Computed values

CdHg3S2Te2 (space group Amm2), neutral point defect V_Te (next to 4 Hg), 32-atom cell, from the pure elements
functional: hybrid DFT (HSE06)
remark: doubtful: it includes the strain energy of another functional's geometry
defect formation enthalpy ΔH_f: 1.5 eV

Mg3ZnSn2O8 (space group Imm2), neutral point defect Zn_Sn, 28-atom cell, from the pure elements
functional: DFT (PBEsol)
defect formation enthalpy ΔH_f: 4.4 eV

SrRu2BGe2 (space group P4/mmm), neutral point defect V_Sr, 24-atom cell, from the pure elements
functional: DFT (r2SCAN)
defect formation enthalpy ΔH_f: 2.5 eV

In7GaAsSb7 (space group Cm), neutral Sb vacancy (site 6 of 7), 48-atom cell, from the pure elements
functional: DFT (LDA)
remark: doubtful: it includes the strain energy of another functional's geometry
defect formation enthalpy ΔH_f: 2.8 eV

Ba2AuCu3As4 (space group P-4m2), neutral point defect V_As (site 2 of 3), 40-atom cell, from the pure elements
functional: r2SCAN-L
remark: doubtful: it includes the strain energy of another functional's geometry
defect formation enthalpy ΔH_f: 0.7 eV

Mo2Re2S7Se (space group Pm), neutral Se interstitial, 24-atom cell, from the pure elements
functional: HSE06+D3(BJ)
remark: doubtful: it includes the strain energy of another functional's geometry
defect formation enthalpy ΔH_f: 2.1 eV

Ba2GeTe5 (space group Cm), neutral point defect V_Te (site 3 of 4), 32-atom cell, from the pure elements
functional: DFT (PBEsol)
defect formation enthalpy ΔH_f: 0.3 eV

GeSi4C (space group Imm2), neutral C-on-Si antisite (next to 1 Ge and 3 Si), 30-atom cell, from the pure elements
functional: DFT (PBEsol)
defect formation enthalpy ΔH_f: 1.1 eV

Zr3RhGa5 (space group P31m), neutral point defect Rh_i, 27-atom cell, from the pure elements
functional: DFT (r2SCAN)
defect formation enthalpy ΔH_f: 2.3 eV

Ti6Co5 (space group Cmmm), neutral point defect Ti_i, 33-atom cell, Ti-rich
functional: SG4
remark: doubtful: it includes the strain energy of another functional's geometry
defect formation enthalpy ΔH_f: -0.2 eV

MnPt4PdAs (space group P4/mmm), neutral point defect Pt_Pd, 28-atom cell, from the pure elements
functional: PET-OMat-S (machine-learned potential)
defect formation enthalpy ΔH_f: 0.0 eV

ZrTa2N4 (space group Cmcm), neutral Ta-on-Zr antisite, 42-atom cell, from the pure elements
functional: DFT (r2SCAN)
defect formation enthalpy ΔH_f: 1.9 eV

NiNb2S6 (space group C2/m), neutral Nb interstitial, 27-atom cell, from the pure elements
functional: DFT (LDA)
remark: doubtful: it includes the strain energy of another functional's geometry
defect formation enthalpy ΔH_f: -1.4 eV

ZrInSn (space group Cmcm), neutral point defect V_Zr, 36-atom cell, from the pure elements
functional: GAM
remark: doubtful: it includes the strain energy of another functional's geometry
defect formation enthalpy ΔH_f: 2.4 eV

BaCaGa2Si2 (space group P63/mmc), neutral Ca vacancy, 36-atom cell, from the pure elements
functional: DFT (PBEsol)
defect formation enthalpy ΔH_f: 2.6 eV

Hf3PtS4Te4 (space group P2/m), neutral Te vacancy (site 2 of 2), 24-atom cell, from the pure elements
functional: rVV10
defect formation enthalpy ΔH_f: 2.3 eV